Crystal; Case; Functional; Remark; Result
adlayer of Cp on N/Ti-terminated TiN(100); 1.34 nm² cell; optB88-vdW//rev-vdW-DF2; not checked against measurements; "E_form per adsorbate (mean, 0.7 nm⁻², reference states CH4(g), H2(g)) 4.63 eV; E_form per adsorbate (mean, 1.5 nm⁻², reference states CH4(g), H2(g)) 4.61 eV; E_form per adsorbate (mean, 2.2 nm⁻², reference states CH4(g), H2(g)) 4.58 eV; E_form per adsorbate (mean, 3.0 nm⁻², reference states CH4(g), H2(g)) 4.67 eV; E_form per adsorbate (mean, 3.7 nm⁻², reference states CH4(g), H2(g)) 5.13 eV; E_form per adsorbate (mean, 4.5 nm⁻², reference states CH4(g), H2(g)) 5.52 eV"
BH(ads) on Cu(111); 0.9 nm² cell; RPBE//rev-vdW-DF2; lies above a mixture of thinner and denser layers in rev-vdW-DF2; "E_form per adsorbate (mean, 4.4 nm⁻², reference states BH3(g), H2(g)) -0.73 eV; E_form per adsorbate (mean, 8.9 nm⁻², reference states BH3(g), H2(g)) -0.71 eV; E_form per adsorbate (mean, 13.3 nm⁻², reference states BH3(g), H2(g)) -0.65 eV"
an adlayer of EtCp on Co(0001); 0.85 nm² cell; r²SCAN+rVV10//rev-vdW-DF2; "not checked against measurements; its magnetic state may differ from rev-vdW-DF2's"; "E_form per adsorbate (mean, 2.4 nm⁻², reference states CH4(g), H2(g)) 6.44 eV; E_form per adsorbate (mean, 3.5 nm⁻², reference states CH4(g), H2(g)) 6.87 eV; E_form per adsorbate (mean, 4.7 nm⁻², reference states CH4(g), H2(g)) 7.41 eV"
an adlayer of atomic C on Si-terminated IrSi(011) (axes b < a < c); 1.57 nm² cell; r²SCAN+rVV10//rev-vdW-DF2; "not checked against measurements; the surface itself rearranges; lies above a mixture of thinner and denser layers in rev-vdW-DF2"; E_form per adsorbate (mean, 7.6 nm⁻², reference states CH4(g), H2(g)) 3.12 eV
SiH(ads) on Rh(211); 1.07 nm² cell; rev-vdW-DF2; -; "E_form per adsorbate (mean, 0.9 nm⁻², reference states SiH4(g), H2(g)) -2.67 eV; E_form per adsorbate (mean, 3.7 nm⁻², reference states SiH4(g), H2(g)) -2.58 eV; E_form per adsorbate (mean, 5.6 nm⁻², reference states SiH4(g), H2(g)) -2.39 eV; E_form per adsorbate (mean, 7.5 nm⁻², reference states SiH4(g), H2(g)) -2.21 eV; E_form per adsorbate (mean, 9.4 nm⁻², reference states SiH4(g), H2(g)) -2.10 eV; E_form per adsorbate (mean, 11.2 nm⁻², reference states SiH4(g), H2(g)) -1.97 eV"
an adlayer of CH3O on Al/Rh-terminated RhAl(110); 1.01 nm² cell; optB88-vdW//rev-vdW-DF2; not checked against measurements; "adsorbate formation energy, averaged over all adsorbates at 1.0/nm², with respect to CH4(g), H2O(g) and H2(g) 0.14 eV; adsorbate formation energy, averaged over all adsorbates at 2.0/nm², with respect to CH4(g), H2O(g) and H2(g) 0.11 eV; adsorbate formation energy, averaged over all adsorbates at 4.0/nm², with respect to CH4(g), H2O(g) and H2(g) 0.11 eV; adsorbate formation energy, averaged over all adsorbates at 5.9/nm², with respect to CH4(g), H2O(g) and H2(g) 0.16 eV; adsorbate formation energy, averaged over all adsorbates at 6.9/nm², with respect to CH4(g), H2O(g) and H2(g) 0.18 eV"
Ni(111) with an adlayer of C atoms; 0.85 nm² cell; rev-vdW-DF2; "not checked against measurements; the surface itself rearranges"; E_form per adsorbate (mean, 9.4 nm⁻², reference states CH4(g), H2(g)) 1.58 eV
CN(ads) on Mo(111); 1.2 nm² cell; r²SCAN+rVV10//rev-vdW-DF2; "the surface itself rearranges; at best metastable in rev-vdW-DF2; a forced packing, past saturation; lies above a mixture of thinner and denser layers in rev-vdW-DF2"; adsorbate formation energy, averaged over all adsorbates at 16.6/nm², with respect to CH4(g), NH3(g) and H2(g) 2.49 eV
SiCl on Si-terminated t-MoSi2(112); 1.24 nm² cell; r²SCAN+rVV10//rev-vdW-DF2; not checked against measurements; "adsorbate formation energy, averaged over all adsorbates at 0.8/nm², with respect to SiH4(g), HCl(g) and H2(g) -1.13 eV; adsorbate formation energy, averaged over all adsorbates at 9.7/nm², with respect to SiH4(g), HCl(g) and H2(g) -1.05 eV"
SiH(ads) on Pt(111); 1.29 nm² cell; rev-vdW-DF2; the surface itself rearranges; E_form per adsorbate (mean, 7.0 nm⁻², reference states SiH4(g), H2(g)) -2.00 eV
adlayer of TiCp on Al-terminated Al3Ti(110); 1.87 nm² cell; rev-vdW-DF2; "not checked against measurements; the program warned about an electronic state"; "E_f per adsorbate at 1.6 nm⁻² (average, referenced to Ti(s), CH4(g) and H2(g)) 3.90 eV; E_f per adsorbate at 3.7 nm⁻² (average, referenced to Ti(s), CH4(g) and H2(g)) 4.14 eV; E_f per adsorbate at 4.3 nm⁻² (average, referenced to Ti(s), CH4(g) and H2(g)) 4.34 eV"
atomic Cl adlayer on Al-terminated Al3Ta(110); 1.4 nm² cell; RPBE//rev-vdW-DF2; "not checked against measurements; the surface itself rearranges; at best metastable in rev-vdW-DF2; lies above a mixture of thinner and denser layers in rev-vdW-DF2; may be far too high, as forms that rebuild the surface were set aside"; "adlayer formation energy per adsorbate at 10.8/nm², with gas-phase Cl2 as the reference state -1.51 eV; adlayer formation energy per adsorbate at 11.5/nm², with gas-phase Cl2 as the reference state -1.40 eV"
overlayer of OH species on the NiSi(010) slab terminated by both Ni and Si atoms (bulk axes b < a < c); 1.16 nm² cell; rev-vdW-DF2; "not checked against measurements; the surface itself rearranges"; "E_form per adsorbate (mean, 8.7 nm⁻², reference states H2O(g), H2(g)) -1.18 eV; E_form per adsorbate (mean, 10.4 nm⁻², reference states H2O(g), H2(g)) -1.04 eV; E_form per adsorbate (mean, 12.1 nm⁻², reference states H2O(g), H2(g)) -0.93 eV"
Cp-covered Si-terminated NiSi2(111); 1.54 nm² cell; rev-vdW-DF2; not checked against measurements; "E_form per adsorbate (mean, 0.7 nm⁻², reference states CH4(g), H2(g)) 5.20 eV; E_form per adsorbate (mean, 1.3 nm⁻², reference states CH4(g), H2(g)) 5.32 eV; E_form per adsorbate (mean, 2.0 nm⁻², reference states CH4(g), H2(g)) 5.35 eV; E_form per adsorbate (mean, 2.6 nm⁻², reference states CH4(g), H2(g)) 5.39 eV; E_form per adsorbate (mean, 3.9 nm⁻², reference states CH4(g), H2(g)) 5.45 eV; E_form per adsorbate (mean, 5.2 nm⁻², reference states CH4(g), H2(g)) 5.90 eV"
layer of F adatoms on the Si-terminated C49-TiSi2(021) surface (a < c < b setting); 1.36 nm² cell; RPBE//rev-vdW-DF2; "not checked against measurements; the surface itself rearranges; lies above a mixture of thinner and denser layers in rev-vdW-DF2; may be far too high, as forms that rebuild the surface were set aside"; adlayer formation energy per adsorbate at 14.7/nm², with gas-phase F2 as the reference state -3.60 eV
adlayer of CHC on the Si-terminated (111) surface of CoSi2; 1.12 nm² cell; rev-vdW-DF2; "not checked against measurements; the surface itself rearranges; may be far too high, as forms that rebuild the surface were set aside"; E_form per adsorbate (mean, 15.2 nm⁻², reference states CH4(g), H2(g)) 4.04 eV